Calculated properties

| Compound | Symmetry | Theory | Remark | Energy of formation [eV per atom] |
|---|---|---|---|---|
| Nb4N4SO3 | P1 | r2SCAN+D3(BJ)-ATM | - | -1.65 |
| Hg3BeS4 | I-42m | MS0 | - | -0.39 |
| TiMo2Ga | P4/mmm | vdW-DF-cx | doubtful: it includes the strain energy of another functional's geometry | -0.17 |
| ordered AlAs0.5Sb0.5 | Pmm2 | LDA | - | -0.32 |
| Au4Ge4BiSb3 | P3m1 | r²SCAN | - | 0.11 |
| BaLiOH | P4/nmm | HSE06 | doubtful: it includes the strain energy of another functional's geometry | -1.58 |
| Ti3VCN3 | R3m | r²SCAN | - | -1.58 |
| Ba2Mg3CdSb4 | C222 | LDA | doubtful: it includes the strain energy of another functional's geometry | -0.70 |
| PdRh2Ti | P4/mmm | RPA@r2SCAN | - | -0.61 |
| TaNbV2C3 | R3m | PET-MAD-S 1.6 (machine-learned potential) | - | -0.59 |
| ZnPt2Au | I-4m2 | HSE06 | - | -0.28 |
| PoAlGaSe4 | I-4 | PBEsol | - | -0.53 |
| Hf2SSeTe2 | P3m1 | rMS-RPBEl | doubtful: it includes the strain energy of another functional's geometry | -1.09 |
| Ge2AlTaO6 | Pmm2 | LDA | doubtful: it includes the strain energy of another functional's geometry | -2.55 |
| LiCdAlS3 | Cm | SevenNet-0 (machine-learned potential) | - | -1.05 |
| TaSi2CGe2 | Imm2 | PBEsol | - | 0.27 |
| CdAuRhY | Pmmm | optB88-vdW | - | -0.60 |
| IrTi2N | R-3m | rev-vdW-DF2 | doubtful: it includes the strain energy of another functional's geometry | -1.31 |
| YTi2S | R3m | PBEsol | - | -0.66 |
| NbTaO2Br4I2 | Cm | LDA | doubtful: it includes the strain energy of another functional's geometry | -1.67 |
| KCs2H6N3 | Cm | PET-OMat-S (machine-learned potential) | - | -0.38 |
| WTa2B6 | R-3m | r2SCAN+rVV10 | - | -0.48 |
| ZrGeTe | P4/nmm | MACE-MPA-0 (machine-learned potential) | - | -0.81 |
| In2Al2AsSb3 | P3m1 | vdW-DF3-opt1 | - | -0.17 |